First-principles data

We ran LDA on As1 Cs1 K1 Li4 P1 [Pmm2] (remark: without LO-TO splitting) and found that its highest-frequency Γ mode without LO–TO splitting is 481 cm-1.
We ran PBEsol on Au1 Pt1 Zn1 [I4mm] (remark: without LO-TO splitting) and found that its highest-frequency Γ mode without LO–TO splitting is 205 cm-1.
We ran LDA on Al1 Ca3 O1 [Pm-3m] (uniaxial strain ∥ [110]: -0.5%) (remark: doubtful: the k-mesh, or the interpolation on it, may be too coarse; without LO-TO splitting) and found that its highest-frequency Γ mode without LO–TO splitting is 311 cm-1.
When Hf1 O6 Sn2 [P-31m] is calculated with PBEsol (remark: without LO-TO splitting), the highest-frequency Γ mode without LO–TO splitting is 705 cm-1.
We ran MACE-MPA-0+D3(BJ) (machine-learned potential) on Cd1 Se4 Te1 Zn4 [Imm2] (2 GPa) (remark: without LO-TO splitting) and found that its highest-frequency Γ mode without LO–TO splitting is 240 cm-1.
We ran PBEsol on Ga1 Ge1 V4 [P4/mmm] (remark: without LO-TO splitting) and found that its highest-frequency Γ mode without LO–TO splitting is 333 cm-1.
When AgB [I4/mmm] is calculated with SevenNet-l3i5 (machine-learned potential) (remark: without LO-TO splitting), the highest-frequency Γ mode without LO–TO splitting is 1057 cm-1.
When cubic WO3 ((111) plane strained biaxially by +1.2%) is calculated with r2SCAN (remark: without LO-TO splitting), the highest-frequency Γ mode without LO–TO splitting is 574 cm-1.
We ran r2SCAN on Al3 Bi2 Ga1 P2 [R3m] ((0001) plane strained biaxially by +0.75%) (remark: without LO-TO splitting) and found that its highest-frequency Γ mode without LO–TO splitting is 426 cm-1.
When Lu2TeS [R3m] (on the lattice of Sc2TeS) is calculated with PBEsol (remark: without LO-TO splitting), the highest-frequency Γ mode without LO–TO splitting is 362 cm-1.
We ran MACE-MPA-0 (machine-learned potential) on B2 S6 Si1 Sr1 [P1] (remark: without LO-TO splitting) and found that its highest-frequency Γ mode without LO–TO splitting is 628 cm-1.
When Au1 H2 Li1 [R-3m] (-3% uniaxial deformation along [11-20], cell otherwise fixed) is calculated with r2SCAN (remark: without LO-TO splitting), the highest-frequency Γ mode without LO–TO splitting is 2054 cm-1.